- wurtzite AlN [P63mc], Si on Al's site next to Zn on Al's site, charge +1, spin 1/2, about C1 symmetry, nucleus: Zn with 4 N at 1.95 to 2.22 Å, part of the defect, 2.22 Å from the atom with the most spin: HSE06 (remark: the isotropic part lacks core polarization) zinc-67 hyperfine interaction along the principal axis of weakest coupling -35.7 MHz, middle ⁶⁷Zn A-tensor principal value (ordered by magnitude) -60.3 MHz, ⁶⁷Zn principal hyperfine coupling constant (largest in magnitude) -63.4 MHz
- beta-gallium oxide [C2/m, no. 12], Zn_Ga–Zn_Ga center, charge -1, spin 1/2, on the Ga site with 4 O at a mean 1.84 Å and the Ga site with 4 O at a mean 1.84 Å, about Cs symmetry, nucleus: Zn with 4 O at 1.89 to 1.99 Å, part of the defect, 1.99 Å from the atom with the most spin, mean of 2 alike: HSE06 (remark: the isotropic part lacks core polarization) zinc-67 hyperfine interaction along the principal axis of weakest coupling -11.7 MHz, middle ⁶⁷Zn A-tensor principal value (ordered by magnitude) -12.0 MHz, ⁶⁷Zn principal hyperfine coupling constant (largest in magnitude) -16.7 MHz
- wurtzite zinc oxide, Ag_Zn–N_O center, charge +2, spin 1, about Cs symmetry, nucleus: Zn with 3 O at 1.91 to 1.93 Å and 1 N at 2.05 Å, 2.05 Å from the atom with the most spin: HSE06 (remark: rough, as it's sensitive to the k-mesh; the isotropic part lacks core polarization) zinc-67 hyperfine interaction along the principal axis of weakest coupling 3.48 MHz, middle ⁶⁷Zn A-tensor principal value (ordered by magnitude) 4.49 MHz, ⁶⁷Zn principal hyperfine coupling constant (largest in magnitude) 14.4 MHz